- uncovered (111) face of copper, surface Cu atom (bonded to 9 Cu, and to Ge of the adsorbate; level with the adsorbate-free surface's top heavy atom) beside the adsorbed product of the step GeH4 → GeH3* + H*, surface concentration Γ = 1.14 nm⁻²: r²SCAN ΔSCF on r²SCAN+rVV10 geometries (remark: its lab check passed, but had no case like this; the product may have lower forms) Cu 2p3/2 BE (vs. E_F, one-point calibration to experiment) 932.88 eV, Cu 2p3/2 CLS relative to the substrate component 0.07 eV, Cu 2p3/2 CLS in the initial-state approximation, relative to the substrate peak 0.09 eV, final-state contribution to the Cu 2p3/2 core-level shift relative to the substrate peak -0.02 eV